Simulation summary

Sn on Si's site next to interstitial H in diamond cubic Si in Fd-3m (net spin 1 μB at charge 0 and 0 μB at charge -1) was studied in DD-r²SCAN (remark: one charge is never the lowest (negative U); from an extrapolated curve; such barriers missed their lab check, and real ones can be far lower), where its height of the crossing point above the initial-state minimum in the configuration coordinate diagram, hole capture at q = -1 equals 1.37 eV. Interstitial C in monoclinic HfO2 in P21/c (net spin 1 μB at charge -1 and 0 μB at charge -2, in a metastable form at charge -1) was studied in HISS (remark: one charge is never the lowest (negative U); such barriers missed their lab check, and real ones can be far lower), where its electron capture barrier Eb (classical, CCD, initial charge state q = -1) equals 0.37 eV and its Marcus barrier for electron capture in charge state -1 equals 0.34 eV. Ti in an interstitial position (Ti(i)) in beta-trisilicon tetranitride in P63/m (N↑ − N↓ equivalent to 1 μB at q = -1 and 0 μB at q = -2) was studied in r2SCAN meta-GGA (remark: one charge is never the lowest (negative U); from an extrapolated curve; such barriers missed their lab check, and real ones can be far lower), where its height of the crossing point above the initial-state minimum in the configuration coordinate diagram, hole capture at q = -2 equals 2.19 eV. Within HISS, Pb on Ga's site in wurtzite GaN in P63mc (net spin 1 μB at charge 0 and 0 μB at charge -1) (remark: such barriers missed their lab check, and real ones can be far lower) is found to have an electron capture barrier Eb (classical, CCD, initial charge state q = 0) of 0.01 eV and a Marcus barrier for electron capture in charge state 0 of 0.01 eV. C in an interstitial position (C(i)) in α-quartz silicon(IV) oxide (N↑ − N↓ equivalent to 1 μB at q = +1 and 0 μB at q = 0) was studied in HSE06 hybrid DFT (remark: one charge is never the lowest (negative U); the same atoms are lower as another defect; such barriers missed their lab check, and real ones can be far lower), where its height of the crossing point above the initial-state minimum in the configuration coordinate diagram, hole capture at q = 0 equals 0.47 eV and its non-radiative hole-capture barrier by Marcus theory, starting from charge state 0 equals 0.34 eV. A vacancy of Al in wurtzite AlN in P63mc (net spin 2 μB at charge -1 and 1 μB at charge -2) was studied in r2SCAN meta-GGA (remark: from an extrapolated curve; such barriers missed their lab check, and real ones can be far lower), where its height of the crossing point above the initial-state minimum in the configuration coordinate diagram, hole capture at q = -2 equals 1.58 eV. The H–P complex (H(i)–P(Si)) in 4H-carborundum (k-type Si site, M = 0 μB (q = +2), M = 1 μB (q = +1), metastable structure at q = +1) was studied in HSE06 hybrid DFT (remark: one charge is never the lowest (negative U); it has rearranged away from the named sites; the pair isn't bound at some charges; one vibration describes it poorly; from an extrapolated curve; such barriers missed their lab check, and real ones can be far lower), where its electron capture barrier Eb (classical, CCD, initial charge state q = +2) equals 0.00 eV, its Marcus barrier for electron capture in charge state +2 equals 0.00 eV and its non-radiative hole-capture barrier by Marcus theory, starting from charge state +1 equals 0.60 eV. A vacancy of La in hexagonal La2O3 in P-3m1 (net spin 0 μB at charge -1 and 1 μB at charge -2, in a metastable form at charge -2) was studied in HSE06 hybrid DFT (remark: a lower electronic state was found; one charge is never the lowest (negative U); the carrier changes its orbital on the way; one vibration describes it poorly; the host also self-traps holes; such barriers missed their lab check, and real ones can be far lower), where its height of the crossing point above the initial-state minimum in the configuration coordinate diagram, hole capture at q = -2 equals 0.09 eV and its non-radiative hole-capture barrier by Marcus theory, starting from charge state -2 equals 0.06 eV. F in an interstitial position (F(i)) in m-zirconium(IV) oxide (net spin moment: 2 μB for charge +1, 1 μB for charge 0, metastable defect configuration for charge 0) was studied in r2SCAN meta-GGA (remark: the same atoms are lower as another defect; the host also self-traps holes; from an extrapolated curve; such barriers missed their lab check, and real ones can be far lower), where its height of the crossing point above the initial-state minimum in the configuration coordinate diagram, hole capture at q = 0 equals 0.25 eV and its non-radiative hole-capture barrier by Marcus theory, starting from charge state 0 equals 0.26 eV. Within HSE06 hybrid DFT, Cr on In's site in bixbyite In2O3 in Ia-3 (on the In site with 6 O neighbours at a mean 2.18 Å, net spin 2 μB at charge +1 and 3 μB at charge 0, in a metastable form at charge +1) (remark: such barriers missed their lab check, and real ones can be far lower) is found to have an electron capture barrier Eb (classical, CCD, initial charge state q = +1) of 0.12 eV and a Marcus barrier for electron capture in charge state +1 of 0.14 eV. A Pd-for-Al substitution (Pd(Al)) in α-aluminum(III) oxide (N↑ − N↓ equivalent to 1 μB at q = 0 and 2 μB at q = -1) was studied in DD-r²SCAN (remark: from an extrapolated curve; such barriers missed their lab check, and real ones can be far lower), where its height of the crossing point above the initial-state minimum in the configuration coordinate diagram, hole capture at q = -1 equals 1.53 eV. Within HISS, the H–vacancy complex (H(i)–V(O)) in monoclinic gallium sesquioxide (3-fold Ga-coordinated O site, mean distance 1.91 Å, total magnetic moment 1 μB for q = +2 and 0 μB for q = +1, metastable configuration for q = +2) (remark: one charge is never the lowest (negative U); the pair isn't bound at some charges; such barriers missed their lab check, and real ones can be far lower) is found to have an electron capture barrier Eb (classical, CCD, initial charge state q = +2) of 1.53 eV. The vacancy–Li complex (V(In)–Li(Zn)) in monoclinic indium gallium zinc oxide (InGaZnO4) in P2/m (cation-ordered model, 6-fold O-coordinated In site, mean neighbour distance 2.19 Å, spin moment 2 μB at charge 0 and 1 μB at charge -1) was studied in r2SCAN meta-GGA (remark: the same atoms are lower as another defect; such barriers missed their lab check, and real ones can be far lower), where its electron capture barrier Eb (classical, CCD, initial charge state q = 0) equals 0.29 eV.